Task: estimate the MACE-MPA-0+D3(BJ) (machine-learned potential) result for MgHg2ZnS4 (P3m1).
Answer: mean atomic volume 23.4 Å^3/atom

Q: What does PBE+U give for EuNi4Cd2 (I4/mcm)?
A: The mean atomic volume is 17.5 Å^3/atom.

Task: estimate the DFT (PBEsol) result for Ni4In (P-6m2).
Answer: mean atomic volume 12.6 Å^3/atom

Task: estimate the MACE-MPA-0 (machine-learned potential) result for Na3Cu3P2 (Pmmm).
Answer: mean atomic volume 23.0 Å^3/atom